[r²SCAN+U+rVV10] monoclinic VB2O4 (space group C2/c, monoclinic): modulus of rigidity (G) = 134 GPa, tensile modulus = 331 GPa
[G0W0 with spin-orbit coupling] rhombohedral Ba2NF (space group R-3m, rhombohedral): computed electronic band gap = 2.18 eV